DFT results

amorphous InGaZnO4 of low density (5.24 g/cm³), O atom (bonded to 2 Ga and 1 Zn at 1.84 to 2.14 Å), defect-free, quenched sample 2
functional: r2SCAN with semicore states
remark: such values missed their lab check; a learned potential made the glass
¹⁷O quadrupolar coupling constant C_Q: -5.58 MHz